DFT results

DFT-r2SCAN run on purple plague (Fm-3m, No. 225), fluorite, sheared on the (001) plane in the [110] direction, all other stresses relaxed to zero (remark: past the first instability in r2SCAN) finished: distance between the Al-Al neighbours that the load stretches most (at 14% shear strain) = 3.210 Å, distance between the Al-Al neighbours that the load stretches most (at 17.5% shear strain) = 3.263 Å, distance between the Al-Al neighbours that the load stretches most (at 21% shear strain) = 3.315 Å, distance between the Al-Al neighbours that the load stretches most (at 22.8% shear strain) = 3.340 Å, distance between the Al-Al neighbours that the load stretches most (at 24.5% shear strain) = 3.363 Å, distance between the Al-Al neighbours that the load stretches most (at 26.2% shear strain) = 3.397 Å
DFT-r2SCAN run on substitutional Ga solute at the (221)[1-10] Σ9 symmetric tilt grain boundary of fcc Al, GB coverage: 1 Ga/(0.48 nm²), loading: tension along the GB normal, T: 0 K, lateral lattice: fixed, bicrystal: 80 sites, min. width: 5.6 Å, GB spacing: 14 Å, strain reference: clean bicrystal length finished: distance between the Al-Al neighbours that the load stretches most (at 0% strain) = 2.85 Å, radius of the largest void, to the nearest nucleus (at 0% strain) = 2.2 Å